rev-vdW-DF2 gives the CH$_{2}$CCCHCHCHCO/Rh(211) adsorption system a minimum adsorbate–surface C–Rh distance of 2.02 Å, a minimum adsorbate–surface O–Rh distance of 2.08 Å, a longest intra-adsorbate C-C bond length of 1.48 Å and an internal C-O bond length of the adsorbate of 1.28 Å.